| crystal | symmetry | case | method | result |
|---|---|---|---|---|
| sodium titanium vanadium oxide NaTi<sub>2</sub>VO<sub>6</sub> | C2/m, No. 12 | element: Na | r2SCAN+U | average binding energy of the Na atoms 2.29 eV atom⁻¹; mean deinsertion voltage from the starting composition to the Na-free host 2.29 V; (V<sub>filled</sub> − V<sub>empty</sub>)/V<sub>empty</sub> for Na insertion 2.1 %; ΔE vs. competing phases (all Na extracted) 32 meV per atom; maximum lattice strain upon complete sodium deintercalation 2.0 % |
| sodium iron fluoride NaFeF<sub>3</sub> | Cmcm, No. 63 | element: Na | r2SCAN meta-GGA | average binding energy of the Na atoms 2.97 eV atom⁻¹; mean deinsertion voltage from the starting composition to the Na-free host 2.97 V; (V<sub>filled</sub> − V<sub>empty</sub>)/V<sub>empty</sub> for Na insertion 7.2 %; ΔE vs. competing phases (all Na extracted) 97 meV per atom; voltage averaged over the extraction of all sodium 2.97 V |
| NaMnAsO<sub>4</sub> | Imma, No. 74 | element: Na | r2SCAN+U | average binding energy of the Na atoms 3.16 eV atom⁻¹; mean deinsertion voltage from the starting composition to the Na-free host 3.16 V; (V<sub>filled</sub> − V<sub>empty</sub>)/V<sub>empty</sub> for Na insertion 18.7 %; ΔE vs. competing phases (all Na extracted) 68 meV per atom; voltage averaged over the extraction of all sodium 3.16 V |
| NaLaNiRuO<sub>6</sub> | R3, No. 146 | element: Na | r2SCAN+U | average binding energy of the Na atoms 4.25 eV atom⁻¹; mean deinsertion voltage from the starting composition to the Na-free host 4.25 V; (V<sub>filled</sub> − V<sub>empty</sub>)/V<sub>empty</sub> for Na insertion 2.4 %; ΔE vs. competing phases (all Na extracted) 158 meV per atom; maximum lattice strain upon complete sodium deintercalation 1.0 % |